PaHfTc2 [Fm-3m] | DFT-PBEsol | rise of pressure for each kelvin at fixed volume and 300 K by PBEsol 3.48 MPa/K | absolute value of the mean linear thermal expansion at 300 K by PBEsol 6.4 10⁻⁶/K
AlHoLiPr [F4̄3m, No. 216] | DFT-PBEsol | rise of pressure for each kelvin at fixed volume and 300 K by PBEsol 1.60 MPa/K | absolute value of the change of pressure for each kelvin at fixed volume and 300 K by PBEsol 1.60 MPa/K
Bi₇Nd₃ [Cmmm, No. 65] | DFT-PBEsol | rise of pressure for each kelvin at fixed volume and 300 K by PBEsol 2.89 MPa/K | adiabatic warming under pressure at 300 K by PBEsol 10.6 K/GPa
aluminum phosphide (AlP) [P4₂/mnm, No. 136] | DFT-PBEsol | rise of pressure for each kelvin at fixed volume and 300 K by PBEsol 0.58 MPa/K | absolute value of the mean linear thermal expansion at 300 K by PBEsol 2.5 10⁻⁶/K
SmMo2Si2C [P4/mmm] | DFT-PBEsol | rise of pressure for each kelvin at fixed volume and 300 K by PBEsol 4.10 MPa/K | absolute value of the mean linear thermal expansion at 300 K by PBEsol 7.5 10⁻⁶/K
zincblende Ge₀.₅Si₀.₅ [F4̄3m, No. 216] | DFT-PBEsol | rise of pressure for each kelvin at fixed volume and 300 K by PBEsol 1.02 MPa/K
LaIrSi3 [I4mm] | DFT-PBEsol | rise of pressure for each kelvin at fixed volume and 300 K by PBEsol 3.19 MPa/K
B₂Nb₄SSn [P6̄m2, No. 187] | DFT-PBEsol | rise of pressure for each kelvin at fixed volume and 300 K by PBEsol 3.38 MPa/K
OsPZr [P6̄2m, No. 189] | DFT-PBEsol | rise of pressure for each kelvin at fixed volume and 300 K by PBEsol 6.68 MPa/K | absolute value of the change of pressure for each kelvin at fixed volume and 300 K by PBEsol 6.68 MPa/K
Br₂ILi₂Pr [R3m, No. 160] | DFT-PBEsol | rise of pressure for each kelvin at fixed volume and 300 K by PBEsol 3.33 MPa/K | adiabatic warming under pressure at 300 K by PBEsol 17.3 K/GPa
B₂Hf₃N₂ [R3̄m, No. 166] | DFT-PBEsol | rise of pressure for each kelvin at fixed volume and 300 K by PBEsol 4.70 MPa/K | absolute value of the mean linear thermal expansion at 300 K by PBEsol 5.9 10⁻⁶/K
CaN₄Ti₃ [R3̄m, No. 166] | DFT-PBEsol | rise of pressure for each kelvin at fixed volume and 300 K by PBEsol 6.07 MPa/K